DFT results

The band of the bend of OH bonded to two Hf (the higher in wavenumber of 2 such; one mode per cell) at the reacting site before the step O-H* + Ru(EtCp)(dmpd) → O-Ru(EtCp)* + Hdmpd (dmpd = 2,4-dimethylpentadienyl) on hydroxylated m-HfO$_2$(-111) (2.3 terminal OH and 2.3 μ-OH per nm²) (supercell cross-section 1.3 nm²) was studied in DFT (PBEsol) (remark: not checked against measurements), where its IR intensity per cell from the dynamic dipole normal to the surface equals 0.0 km/mol.

The band of the symmetric N-H stretch of NH2 bonded to Hf (one mode per cell) at the reacting site after the step O-HfBr3* + NH3 → O-HfBr2(NH2)* + HBr (earlier: HfBr4 binds at O-H and loses Br as HBr) on hydroxylated α-cristobalite SiO$_2$(101) (single silanols, 4.9 OH/nm²) (supercell cross-section 1.6 nm²) was studied in DFT (PBEsol) (remark: not checked against measurements; another conformer than in r2SCAN+rVV10; the product may have lower forms), where its IR intensity per cell from the dynamic dipole normal to the surface equals 1.0 km/mol.

The band of the skeletal bend at CH bonded to two C and N (mixed with the skeletal bend at N bonded to two C and Ru; rock of CH3 bonded to C; the 3rd highest in wavenumber of 3 such; one mode per cell) at the reacting site after the step SiH3(NiPr2) → SiH3* + NiPr2* on bare ruthenium (0001) substrate (supercell cross-section 1.0 nm²) was studied in DFT (PBEsol) (remark: not checked against measurements; the product may have lower forms), where its IR intensity per cell from the dynamic dipole normal to the surface equals 0.0 km/mol.

Within DFT (PBEsol), the band of the bend of OH bonded to Sn (one mode per cell) at the reacting site after the step O-SnMe3* + H2O → O-SnMe2(OH)* + CH4 (earlier: SnMe4 binds at O-H and loses Me as CH4) on a-InGaZnO$_4$ (6.9 OH/nm²) (supercell cross-section 1.2 nm²) (remark: not checked against measurements; one small patch, and a learned potential made the glass; another conformer than in r2SCAN+rVV10; the product may have lower forms; rough, from few k-points) is found to have an integrated IR absorption intensity per cell, summed over both in-plane polarisations of 32 km/mol.

The band of the Si-H stretch of SiH3 bonded to C (the higher in wavenumber of 2 such; one mode per cell) at the reacting site after the step SiH4(g) → SiH3* + H* (at the two atoms of one dimer (bare Si and bare C)) on clean Si(001)-2×1 (2.4 nm² cell) was studied in rev-vdW-DF2 (remark: not checked against measurements; another conformer than in r2SCAN+rVV10; the product may have lower forms), where its IR intensity per cell from the dynamic dipole normal to the surface equals 0.0 km/mol.

Within DFT (PBEsol), the band of the Si-N stretch of NH2 bonded to Si (2 modes per cell) at the reacting site before the step N-H* + SiMe2(NMe2)2 → N-SiMe(NMe2)2* + CH4 on (0001) surface of β-Si$_3$N$_4$ bearing 6.0 NH$_2$ and 6.0 NH per square nanometer (supercell cross-section 1.5 nm²) (remark: not checked against measurements) is found to have an IR intensity per cell from the dynamic dipole normal to the surface of 19 km/mol.

Within r2SCAN+rVV10, the band of the bend of CH bonded to two C and Mo (the lower in wavenumber of 2 such; one mode per cell) at the reacting site after the step RuCp2 → Ru(C5H5)* + C5H5* on bare Mo(110) (1.1 nm² cell) (remark: not checked against measurements; the product may have lower forms) is found to have an IR intensity per cell from the dynamic dipole normal to the surface of 2.3 km/mol.

The band of the O-H stretch of weakly hydrogen-bonded OH bonded to Al (one mode per cell) at the reacting site after the step O-H* + MoO2Cl2 → O-MoO2Cl* + HCl on OH/H-terminated AlN(10-10) (one OH on each surface Al, one H on each surface N) (supercell cross-section 0.9 nm²) was studied in r2SCAN+rVV10 (remark: not checked against measurements; the product may have lower forms), where its IR intensity per cell from the dynamic dipole normal to the surface equals 17 km/mol.

Within DFT (PBEsol), the band of the W-Cl stretch of Cl bonded to Rh and W (mixed with the Rh-Cl stretch of Cl bonded to Rh and W; one mode per cell) at the reacting site after the step WCl5 → WCl4* + Cl* on bare rhodium (111) substrate (supercell cross-section 1.0 nm²) (remark: not checked against measurements; the product may have lower forms) is found to have an IR intensity per cell from the dynamic dipole normal to the surface of 0.3 km/mol.

Within rev-vdW-DF2, the band of the antisymmetric Ga-F stretch of F bonded to two Ga (4 modes per cell) on fluorinated β-Ga2O3(010), with 2.9 terminal F and 8.7 bridging F per nm² (supercell cross-section 1.4 nm²) (remark: not checked against measurements) is found to have an IR intensity per cell from the dynamic dipole normal to the surface of 55 km/mol.

The band of the scissor of BH2 bonded to two Ge (one mode per cell) at the reacting site after the step B2H6(g) → BH3* + BH3(g) (at two bonded surface atoms (bare Ge and bare Ge)) on Ge(110) covered with hydrogen except at the reacting site (supercell cross-section 1.4 nm²) was studied in r2SCAN+rVV10 (remark: not checked against measurements; the product may have lower forms), where its IR intensity per cell from the dynamic dipole normal to the surface equals 31 km/mol.

The band of the bend of IrH bonded to 9 Ir (the lower in wavenumber of 2 such; one mode per cell) at the reacting site before the step Me* + H* → CH4 (earlier: CH4 dissociates at a bond to H) on bare Ir(111) (1.0 nm² cell) was studied in DFT (PBEsol) (remark: not checked against measurements), where its IR intensity per cell from the dynamic dipole normal to the surface equals 0.0 km/mol.

The band of the bend of GeH bonded to Ge and two Si (2 modes per cell) at the reacting site after the step Si-H* + Hf(NEtMe)4 → Si-Hf(NEtMe)3* + HNEtMe on Si0.5Ge0.5(100)-(2×1), with one H on each dimer atom (1.2 nm² cell) was studied in DFT (PBEsol) (remark: not checked against measurements; one random arrangement of the alloy; the product may have lower forms), where its IR intensity per cell from the dynamic dipole normal to the surface equals 0.3 km/mol.

Within DFT (PBEsol), the band of the O-H stretch of hydrogen-bonded OH bonded to two Al (one mode per cell) at the reacting site after the step O-H* + O-Hf(OH)3* → (O)2Hf(OH)2* + H2O (earlier: HfCl4 binds at O-H and loses Cl as HCl, then H2O replaces the grafted group's Cl with OH, releasing HCl (three times)) on hydroxyl-terminated α-Al$_2$O$_3$(0001) (15.3 μ-OH/nm²) (supercell cross-section 1.4 nm²) (remark: not checked against measurements; the product may have lower forms) is found to have an IR intensity per cell from the dynamic dipole normal to the surface of 0.1 km/mol.